Task: estimate the PBEsol on HSE06 geometries result for the complex formed by a substitutional W impurity at the In site and a substitutional Li impurity at the Zn site (W_{In}–Li_{Zn}) in monoclinic indium gallium zinc oxide (InGaZnO4) (space group P2/m) (Ga and Zn ordered in rows, charge 0, spin 1, on the In site with 6 O at a mean 2.19 Å, about C1 symmetry, nucleus: In with 6 O at 2.14 to 2.23 Å, 3.33 Å from the atom with the most spin, mean of 2 alike) (remark: sensitive to the k-mesh; the isotropic part lacks core polarization).
Answer: ¹¹⁵In isotropic hyperfine constant 369 MHz and axial component of the ¹¹⁵In hyperfine tensor, (A∥ − a_iso)/2 2.85 MHz

Task: estimate the r2SCAN on HSE06 geometries result for Be on In's site in bixbyite In2O3 (space group Ia-3) (charge +1, spin 1, on the In site with 6 O at a mean 2.19 Å, about C1 symmetry, nucleus: In with 6 O at 2.11 to 2.25 Å, 2.25 Å from the atom with the most spin) (remark: a lower, rearranged state exists; the isotropic part lacks core polarization).
Answer: ¹¹⁵In isotropic hyperfine constant -31.5 MHz and axial component of the ¹¹⁵In hyperfine tensor, (A∥ − a_iso)/2 -1.18 MHz

Q: What does r2SCAN on HSE06 geometries give for a substitutional Au impurity at the In site (Au_{In}) in indium monophosphide (InP) (charge +1, spin 3/2, about Td symmetry, nucleus: In with 4 P at 2.56 to 2.57 Å, 8.33 Å from the atom with the most spin, mean of 12 alike) (remark: the ground state is unsure; the isotropic part lacks core polarization; in a test radical the isotropic part was over 25% off the all-electron value)?
A: The ¹¹⁵In isotropic hyperfine constant is -1.43 MHz and the axial component of the ¹¹⁵In hyperfine tensor, (A∥ − a_iso)/2 is 0.65 MHz.